Simulation summary

When an O atom (neighbours Ga at 1.81 Å (which has 4 O), Zn at 1.93 Å (4 O), Ga at 1.93 Å (5 O); 3.43 Å from the defect) at an O vacancy (charge +2; the missing O was bonded to 2 Ga and 1 Zn; nearest metals Ga at 1.9 Å, Ga at 2.0 Å, Zn at 2.0 Å, Zn at 3.2 Å and Ga at 3.3 Å) in Ga-Zn-O in the amorphous phase (Ga:Zn at. ratio 2:1) (broadening = 1 eV, energy calibrated to expt. ZnO peak) is calculated with r2SCAN with half a core hole (remark: such values missed their lab check; a learned potential made the glass; includes a lasting rearrangement of the glass), the O K-edge absorption onset at a cross section of 0.25 Mb is 532.38 eV, the O K-edge XAS centroid (528–548 eV) is 539.27 eV, the oxygen K-edge absorption peak energy (1st of 3 peaks) is 534.4 eV, the energy of the 2nd of 3 peaks in the O K-edge XANES is 538.0 eV and the position of the 3rd of 3 oxygen K-edge X-ray absorption peaks is 541.6 eV.
We ran LAK on r2SCAN geometries on InGaZnO4 (R3m) doped with niobium to 4.9×10²⁰ atoms/cm³ (4% of the gallium sites) (crystal with separate Ga and Zn layers, neutral dopants in a periodic supercell, undoped r2SCAN lattice parameters, Cs site symmetry, without SOC) (remark: not checked against measurements) and found that its shift of the valence band maximum on doping, referenced to the host atomic cores is -0.011 eV, its spectral weight retained by the valence band edge is 91 %, its Nb-projected weight of the valence-band edge is 0.1 %, its shift of the conduction band minimum on doping, referenced to the host atomic cores is 0.006 eV, its unfolded weight at the conduction band edge Ec is 99 % and its Nb contribution to the conduction band minimum is 0.3 %.
When the band of the antisymmetric C-H stretch of CH3 bonded to N (mixed with the C-H stretch of CH3 bonded to N; the 2nd highest in wavenumber of 3 such; 7 modes per cell) at the reacting site after the step Hf(NMe2)4 → Hf(NMe2)3* + NMe2* on pristine AlN(10-10) (slab model with a cell area of 0.9 nm²) is calculated with DFT-PBEsol (remark: the product may have lower forms), the harmonic band position averaged over modes with intensities as weights is 2927 cm-1.
We ran r2SCAN on HSE06 geometries on a technetium-on-gallium substitution in beta-gallia (C2/m, no. 12) (charge +1, spin 3/2, on the Ga site with 6 O at a mean 2.00 Å, about Cs symmetry, nucleus: Ga with 4 O at 1.82 to 1.89 Å, 3.45 Å from the atom with the most spin, mean of 2 alike) (remark: the isotropic part lacks core polarization; in a test radical the isotropic part was over 25% off the all-electron value) and found that its A_iso(⁶⁹Ga) is 11.6 MHz and its ⁶⁹Ga anisotropic hyperfine parameter b (A∥ = a + 2b) is 0.86 MHz.
We ran r2SCAN-D4//ωB97X-D3(BJ) on the gas-phase protolysis W(NH2)Br4 + NH3 → W(NH2)2Br3 + HBr (remark: the same calculation in ωB97M-V missed its lab check on transition metals' reaction enthalpies; strong spin-orbit coupling is left out) and found that its enthalpy change of the reaction at 298 K is 19.3 kJ mol⁻¹.
When one Zr atom in Rh(100) (substitutional site, top surface layer) is calculated with rev-vdW-DF2 (remark: this method missed its lab check on pure metals), the E_sub (Zr replacing Rh, solid Zr and Rh as references) is -2.62 eV and the segregation energy relative to the equivalent site 3.7 Å below the surface (negative if this site is favored) is -0.62 eV.
We ran DFT-PBEsol on aluminum in an interstitial position in magnesia (at the lowest point of the migration energy curve) (remark: not checked against measurements) and found that its ΔV_rel (q = +1, EF = EV) is 29.9 Å^3 and its relaxation volume at charge +1, Fermi level at the bottom of the conduction band is 39.6 Å^3.
We ran DFT-r2SCAN on an O atom (bonded to 2 In and 1 Zn; 2.85 Å from the defect) at an O vacancy with one H 2.2 Å away (charge -1; as H on metal; the missing O was bonded to 2 In and 1 Zn; the metals nearest to the vacant site are Zn at 1.7 Å, In at 2.0 Å, In at 2.4 Å, Zn at 2.9 Å and Ga at 3.5 Å) in amorphous In-Ga-Zn-O (In:Ga:Zn = 2:1:2) (remark: such values missed their lab check; a learned potential made the glass; metals trap two of the electrons, and in HSE06 such forms are almost never as stable as charge +1) and found that its ¹⁷O quadrupolar coupling constant C_Q is 5.00 MHz and its quadrupolar asymmetry parameter ηQ is 0.41.
When Ir(OH)2F4 + H2O → Ir(OH)3F3 + HF (gas-phase protonolysis) is calculated with ωB97X-D3(BJ), the R_Ir–F (reacting bond in reactant 1) is 1.87 angstrom, the Mayer bond order of the reacting Ir-F bond in the first reactant is 0.84, the q(Ir) (Hirshfeld, reactant 1) is 0.80 e, the second reactant's reacting H–O bond length is 0.96 angstrom and the Mayer bond order of the reacting H-O bond in the second reactant is 1.00.
When NO* dissociation to N* + O* on Al-terminated ZrAl3(110) (D0₂₃ structure) is calculated with RPBE//rev-vdW-DF2 (remark: not checked against measurements), the reaction energy for separately adsorbed reactants and products is -3.39 eV.
We ran r2SCAN+rVV10 on a titanium-on-zinc substitution in ZnMgSe2 (P-4m2, no. 115) (alloy with ordered site occupancies) (remark: the spin is unsure) and found that its number of singly occupied orbitals in the +2 charge state is 0.0, its number of singly occupied orbitals in the +1 charge state is 1, its number of singly occupied orbitals in the 0 charge state is 2, its m_loc(Ti), q = +1, PAW-sphere projection is 0.90 μ_B and its m_loc(Ti), q = 0, PAW-sphere projection is 1.62 μ_B.
We ran collision-limit rate theory on PW6B95-D3(BJ)//ωB97X-D3(BJ) on the gas-phase ligand exchange Co(tmeda)Cl2 + AlH(CH3)2 → CoH(tmeda)Cl + Al(CH3)2Cl (tmeda: tetramethylethylenediamine) (remark: not checked against measurements; no saddle was found, and the real rate may be far lower) and found that its upper-bound log₁₀[k∞(100 °C)/(cm³ molec⁻¹ s⁻¹)] is -10.7, its upper-bound log₁₀[k∞(200 °C)/(cm³ molec⁻¹ s⁻¹)] is -10.3, its upper-bound log₁₀[k∞(300 °C)/(cm³ molec⁻¹ s⁻¹)] is -10.0 and its upper-bound log₁₀[k∞(400 °C)/(cm³ molec⁻¹ s⁻¹)] is -9.8.